Computed values

compound  system  theory  remark  result
SiCl2OH* → SiClOH* + Cl* on the Si-terminated Mo3Si(110) surface  -  harmonic transition-state theory on optB88-vdW//rev-vdW-DF2  the same calculation in rev-vdW-DF2 missed its lab check on barriers  base-10 logarithm of the forward reaction rate constant in s⁻¹ at 200 °C 8.7; base-10 logarithm of the forward reaction rate constant in s⁻¹ at 300 °C 9.3; base-10 logarithm of the forward reaction rate constant in s⁻¹ at 400 °C 9.7; lg(k_rev/s⁻¹) at 300 °C, site-normalised, unit coverages 11.4
the reaction Rh(acac)(CO)2* + H* → Rh(CO)2* + Hacac* on Rh(111)  Hacac: acetylacetone (enol), acac: acetylacetonate  harmonic transition-state theory on r²SCAN+rVV10//rev-vdW-DF2  the same calculation in rev-vdW-DF2 missed its lab check on barriers; the saddle is only one stage's, and another may be higher; DFT didn't follow the whole path; the slab's lower magnetic state isn't used  log10 of the site-normalized forward rate constant in s⁻¹ at unit coverages, 200 °C -3.0; log10 of the site-normalized forward rate constant in s⁻¹ at unit coverages, 300 °C -0.1; log10 of the site-normalized forward rate constant in s⁻¹ at unit coverages, 400 °C 1.9; lg(k_rev/s⁻¹) at 300 °C, site-normalised, unit coverages 4.4
surface reaction Al(CH3CH(CH2)CH3)I(ads) → AlI(ads) + CH3CH(CH2)CH3(ads) on aluminum-terminated Al3Ti(110)  -  harmonic transition-state theory on optB88-vdW//rev-vdW-DF2  the same calculation in rev-vdW-DF2 missed its lab check on barriers  base-10 logarithm of the forward reaction rate constant in s⁻¹ at 200 °C 7.1; base-10 logarithm of the forward reaction rate constant in s⁻¹ at 300 °C 8.0; base-10 logarithm of the forward reaction rate constant in s⁻¹ at 400 °C 8.6; lg(k_rev/s⁻¹) at 300 °C, site-normalised, unit coverages 12.1
the reaction AlH(CH3)2Br* + TaBr4* → Ta(CH3)Br4* + AlH(CH3)Br* on Al-terminated Al3Ta(110)  -  harmonic transition-state theory on rev-vdW-DF2  this method missed its lab check on barriers; a lower path, on which other bonds change too, may exist; only an estimate, as no saddle converged  log10 of the site-normalized forward rate constant in s⁻¹ at unit coverages, 200 °C -10.3; log10 of the site-normalized forward rate constant in s⁻¹ at unit coverages, 300 °C -6.5; log10 of the site-normalized forward rate constant in s⁻¹ at unit coverages, 400 °C -3.9; lg(k_rev/s⁻¹) at 300 °C, site-normalised, unit coverages -0.6